DFT results

Q: What does DFT-PBEsol give for a neutral N vacancy (site 1 of 4) in Y6ScAlN8 (P2/m) (32-atom cell)?
A: The calculated widest gap in the density of states around EF is 0.255 eV and the calculated energy of the lowest unoccupied state relative to the highest occupied state is 0.000 eV.

Q: What does DFT-r2SCAN give for N_O (site 2 of 3) in RbSO2H (C2/m) (1 in 16)?
A: The calculated widest gap in the density of states around EF is 2.596 eV and the calculated energy of the lowest unoccupied state relative to the highest occupied state is 1.056 eV.

Q: What does DFT-r2SCAN give for Sb substituting for Cu in Cu2HgSiS4 (Pmn21) (1 in 8)?
A: The calculated widest gap in the density of states around EF is 0.672 eV and the calculated energy of the lowest unoccupied state relative to the highest occupied state is 0.672 eV.

Task: estimate the r²SCAN+rVV10 result for Cd4Al6O12S (I-43m).
Answer: calculated widest gap in the density of states around EF 3.292 eV and calculated energy of the lowest unoccupied state relative to the highest occupied state 3.292 eV

Q: What does DFT-PBEsol give for O_i^× in KCdN3O6 (R3) (33-atom cell)?
A: The calculated widest gap in the density of states around EF is 1.998 eV and the calculated energy of the lowest unoccupied state relative to the highest occupied state is 1.998 eV.

Q: What does DFT-PBEsol give for Zn_Cu in CaScCuSe3 (Cmcm) (1 in 6)?
A: The calculated widest gap in the density of states around EF is 0.694 eV and the calculated energy of the lowest unoccupied state relative to the highest occupied state is 0.000 eV.

Q: What does DFT-HSE06 give for W_V (site 1 of 2) in CaZrV2O8 (I-4m2) (1 in 6)?
A: The calculated widest gap in the density of states around EF is 3.801 eV and the calculated energy of the lowest unoccupied state relative to the highest occupied state is 0.000 eV.

Q: What does DD-r²SCANH give for KSnF3 (R-3)?
A: The calculated widest gap in the density of states around EF is 7.020 eV and the calculated energy of the lowest unoccupied state relative to the highest occupied state is 7.020 eV.

Q: What does DFT-HSE06 give for O_N (site 8 of 8) in YScN2 (R3m) (1 in 24)?
A: The calculated widest gap in the density of states around EF is 0.960 eV and the calculated energy of the lowest unoccupied state relative to the highest occupied state is 0.000 eV.

Q: What does HSEsol give for Cu_Mg in MgZrN2 (Pnma) (1 in 8) (remark: doubtful)?
A: The calculated widest gap in the density of states around EF is 1.836 eV.

Task: estimate the DFT-HSE06 result for S_O (5-fold site) in orthorhombic perovskite strontium tin oxide (Pnma) (4.17% S).
Answer: calculated widest gap in the density of states around EF 2.964 eV and calculated energy of the lowest unoccupied state relative to the highest occupied state 2.964 eV
Measurements on SrSnO3 (Pnma) find an optical gap of 3.88 eV (298 K, direct allowed transition, undoped, UV-visible absorption).

Q: What does revPBE0 give for Mg5ZnO6 (P-3m1)?
A: The calculated widest gap in the density of states around EF is 6.161 eV and the calculated energy of the lowest unoccupied state relative to the highest occupied state is 6.161 eV.

Q: What does TASK give for silver tetrathioarsenate (Pmn21) (remark: doubtful)?
A: The calculated widest gap in the density of states around EF is 1.337 eV.

Q: What does r²SCANh give for V_Mn^× (site 2 of 2) in Mn2FeTaO6 (R3) (40-atom cell)?
A: The calculated widest gap in the density of states around EF is 1.499 eV, the calculated energy of the lowest unoccupied state relative to the highest occupied state is 1.499 eV, the total magnetic moment per cell is 23 μB and the largest atomic spin magnetic moment is 4.330 μB.

Task: estimate the DFT-HSE06 result for S_Sn^× in CaAg2SnS4 (I-42m) (32-atom cell).
Answer: calculated widest gap in the density of states around EF 1.229 eV and calculated energy of the lowest unoccupied state relative to the highest occupied state 1.229 eV

Task: estimate the DD-PBE0 result for Cu_Ca in Sr4CaO5 (I4/m) (1 in 4) (remark: doubtful).
Answer: calculated widest gap in the density of states around EF 4.436 eV